{"compound": "(101) face of alpha-cristobalite SiO2 carrying 4.9 hydroxyls per square nanometre as single silanols", "system": "C atom (in a molecule with no bond to the surface; bonded to H and 2 N) of intact adsorbed imidazole, adsorption density 0.61 nm⁻²", "method": "r²SCAN on r²SCAN+rVV10 geometries", "Bader charge of C (ground state) [e]": 1.08, "Bader charge of C (with the core hole, counting its charge) [e]": -0.20, "adsorbate's gain of Bader electrons with the core hole (which overstates the charge transfer)": 0.09}